Computed values

Au₂Rh₂O₇ (space group Fd-3m, No. 227) was studied in r2SCAN, where its crystal density equals 9.39 g/cm3, its atomisation energy per atom equals 3.79 eV atom⁻¹ and its DOS(EF) equals 0.729 per eV per atom.

CuAg₅Zn₄Ga₂ (space group Pmm2, No. 25) was studied in r2SCAN, where its crystal density equals 8.95 g/cm3, its ΔE vs. competing phases equals 64 meV per atom, its atomisation energy per atom equals 2.48 eV atom⁻¹ and its DOS(EF) equals 0.26 per eV per atom.

Within r2SCAN, VMoC₂ (space group P6₃/mmc, No. 194) is found to have a crystal density of 7.16 g/cm3, a ΔE vs. competing phases of 162 meV per atom, an atomisation energy per atom of 6.60 eV atom⁻¹ and a DOS(EF) of 0.25 per eV per atom.

MgGa3GeN5 (space group Cmc21) was studied in r2SCAN, where its crystal density equals 5.42 g/cm3, its ΔE vs. competing phases equals 32 meV per atom and its atomisation energy per atom equals 4.46 eV atom⁻¹.

Within r2SCAN, V8GeSi8As7 (space group P4mm) is found to have a crystal density of 5.97 g/cm3, a ΔE vs. competing phases of 27 meV per atom, an atomisation energy per atom of 4.54 eV atom⁻¹ and a DOS(EF) of 0.28 per eV per atom.

Hf₂TaOs₄In (space group P4/mmm, No. 123) was studied in r2SCAN, where its crystal density equals 17.63 g/cm3, its ΔE vs. competing phases equals 54 meV per atom, its atomisation energy per atom equals 7.39 eV atom⁻¹ and its DOS(EF) equals 0.04 per eV per atom.

Within r2SCAN, Ta8SiBSb4H2 (space group I422) is found to have a crystal density of 12.29 g/cm3, a ΔE vs. competing phases of 374 meV per atom, an atomisation energy per atom of 5.58 eV atom⁻¹ and a DOS(EF) of 0.59 per eV per atom.

Within optB86b-vdW, Si2S3Cl2 (space group C2/m) is found to have a crystal density of 1.99 g/cm3 and a ΔE vs. competing phases of 34 meV per atom.

CsGaAl₂Sb₂Se₂ (space group I-4m2, No. 119) was studied in r2SCAN+rVV10, where its crystal density equals 4.65 g/cm3, its ΔE vs. competing phases equals 93 meV per atom and its atomisation energy per atom equals 3.49 eV atom⁻¹.

WNiB (space group C2/m, No. 12) was studied in r2SCAN, where its crystal density equals 13.68 g/cm3, its ΔE vs. competing phases equals -3 meV per atom, its atomisation energy per atom equals 6.66 eV atom⁻¹ and its DOS(EF) equals 0.40 per eV per atom.

Ni₅Ta₃O₁₂ (space group P1, No. 1) was studied in r2SCAN, where its crystal density equals 7.97 g/cm3, its ΔE vs. competing phases equals 153 meV per atom, its atomisation energy per atom equals 6.08 eV atom⁻¹ and its DOS(EF) equals 0.17 per eV per atom.

Within r2SCAN, Y3IrC (space group Cmcm) is found to have a crystal density of 7.37 g/cm3, a ΔE vs. competing phases of 89 meV per atom, an atomisation energy per atom of 5.98 eV atom⁻¹ and a DOS(EF) of 0.54 per eV per atom.

Within r2SCAN, CsKZnPH (space group Cmc21) is found to have a crystal density of 3.39 g/cm3, a ΔE vs. competing phases of 47 meV per atom and an atomisation energy per atom of 2.18 eV atom⁻¹.

As measured, MnSb (P63/mmc) has a density of 6.9 g/cm³. Within r2SCAN, NiAs-type MnSb (space group P63/mmc) is found to have a crystal density of 6.79 g/cm3, a ΔE vs. competing phases of -22 meV per atom, an atomisation energy per atom of 3.12 eV atom⁻¹ and a DOS(EF) of 0.41 per eV per atom.

MgBeTe₂ (space group P4₁2₁2, No. 92) was studied in r2SCAN+rVV10, where its crystal density equals 4.20 g/cm3, its ΔE vs. competing phases equals 88 meV per atom and its atomisation energy per atom equals 3.33 eV atom⁻¹.

Within r2SCAN, CsY2InSe4 (space group Pm) is found to have a crystal density of 4.75 g/cm3, a ΔE vs. competing phases of 35 meV per atom and an atomisation energy per atom of 4.45 eV atom⁻¹.